Computed values

crystal  case  method  remark  Fermi level above the amorphous Si3N4 VBM at which charge states -1 and -2 have equal formation energy [eV]
substitutional B at a Si dangling-bond site back-bonded to three N atoms near the SiO2/Si3N4 interface  6.8 Å into the amorphous Si3N4 from interface 1  HSE  one site in one model; a metastable level; the carrier is trapped on other atoms nearby; this method missed its lab check  2.61